## bare (10-10) face of AlN, surface Al atom (bonded to 3 N, and to N of the adsorbate; 0.1 Å below the adsorbate-free surface's top heavy atom) beside intact adsorbed N2, coverage = 1.08/nm2
r2SCAN+rVV10 results
shortest Al–N bond length: 1.77 Å
length of the longest aluminum–nitrogen bond: 1.85 Å
aluminum–nitrogen bond distance to the adsorbate: 2.13 Å